| compound | symmetry | system | method | remark | result |
|---|---|---|---|---|---|
| α-Al₂O₃ | - | Ru interstitial, charge -1, spin 1/2, about C1 symmetry, nucleus: O with 3 Al at 1.86 to 2.01 Å and 1 Ru at 2.01 Å, 2.01 Å from the atom with the most spin | HSE06 hybrid DFT | this charge is never the stable one | ¹⁷O isotropic hyperfine coupling constant -3.34 MHz; A_dip(¹⁷O) (A∥ = A_iso + 2A_dip) -5.91 MHz; ∫(ρ↑ − ρ↓) dV over the atom's Voronoi cell 0.028 electrons; integrated p spin density inside the atomic PAW sphere 0.010 electrons |
| HfO₂ | Pca2₁ | substitutional Sc on the Hf site, charge 0, spin 1/2, about C1 symmetry, nucleus: O with 1 Sc at 2.16 Å and 2 Hf at 2.24 to 2.25 Å, with the most spin | HSE06 hybrid DFT | a lower, rearranged state exists; the electron may be partly the host's own | ¹⁷O isotropic hyperfine coupling constant -47.4 MHz; A_dip(¹⁷O) (A∥ = A_iso + 2A_dip) -123 MHz; CQ(¹⁷O) -14.0 MHz; EFG asymmetry parameter η 0.06; ∫(ρ↑ − ρ↓) dV over the atom's Voronoi cell 0.821 electrons; s-projected spin magnetization within the atom's PAW sphere 0.012 electrons |
| HfZrO₄ | Pc | substitutional Ta on the Hf site adjacent to substitutional Sr on the Hf site, polar orthorhombic phase, Hf and Zr in alternate (001) planes, charge 0, spin 1/2, about C1 symmetry, nucleus: O with 1 Hf at 2.08 Å, 1 O at 2.08 Å, 1 Zr at 2.10 Å and 1 Sr at 2.33 Å, with the most spin | r2SCAN on HSE06 geometries | this charge is never the stable one; in a test radical the isotropic part was over 25% off the all-electron value | ¹⁷O isotropic hyperfine coupling constant -85.2 MHz; A_dip(¹⁷O) (A∥ = A_iso + 2A_dip) -91.0 MHz |
| monoclinic ZrO₂ | - | substitutional Y on the Zr site adjacent to substitutional C on the O site, charge 0, spin 1/2, on the O site with 3 Zr at a mean 2.09 Å, about C1 symmetry, nucleus: O with 3 Zr at 2.07 to 2.10 Å, 2.77 Å from the atom with the most spin | DD-PBE0 on HSE06 geometries | - | ¹⁷O isotropic hyperfine coupling constant -12.5 MHz; A_dip(¹⁷O) (A∥ = A_iso + 2A_dip) -4.32 MHz; CQ(¹⁷O) -0.84 MHz; ∫(ρ↑ − ρ↓) dV over the atom's Voronoi cell 0.029 electrons |
| MgO | - | substitutional Sc on the Mg site adjacent to substitutional B on the Mg site, charge +1, spin 1/2, about Cs symmetry, nucleus: O with 1 B at 1.54 Å and 5 Mg at 2.10 to 2.38 Å, 1.54 Å from the atom with the most spin | DD-PBE0 on HSE06 geometries | - | ¹⁷O isotropic hyperfine coupling constant -63.9 MHz; A_dip(¹⁷O) (A∥ = A_iso + 2A_dip) -6.85 MHz; CQ(¹⁷O) -4.28 MHz; ∫(ρ↑ − ρ↓) dV over the atom's Voronoi cell 0.048 electrons |
| rutile GeO2 | P42/mnm | Sb on Ge's site next to a vacancy of Ge, charge -2, spin 1/2, about C1 symmetry, nucleus: O with 2 Ge at 1.91 Å, with the most spin | HSE06 hybrid DFT | - | ¹⁷O isotropic hyperfine coupling constant -56.6 MHz; A_dip(¹⁷O) (A∥ = A_iso + 2A_dip) -133 MHz; ∫(ρ↑ − ρ↓) dV over the atom's Voronoi cell 0.880 electrons; s-projected spin magnetization within the atom's PAW sphere 0.014 electrons; integrated p spin density inside the atomic PAW sphere 0.710 electrons |
| β-Ga₂O₃ | C2/m | missing O atom adjacent to substitutional Li on the Ga site, charge -1, spin 1/2, on the O site with 3 Ga at a mean 1.91 Å and the Ga site with 6 O at a mean 2.00 Å, about C1 symmetry, nucleus: O with 3 Ga at 1.85 to 1.94 Å, 1.85 Å from the atom with the most spin | HSE06 hybrid DFT | this charge is never the stable one | ¹⁷O isotropic hyperfine coupling constant -45.9 MHz; A_dip(¹⁷O) (A∥ = A_iso + 2A_dip) -10.0 MHz; CQ(¹⁷O) 6.81 MHz; EFG asymmetry parameter η 0.15; ∫(ρ↑ − ρ↓) dV over the atom's Voronoi cell 0.059 electrons; s-projected spin magnetization within the atom's PAW sphere 0.005 electrons |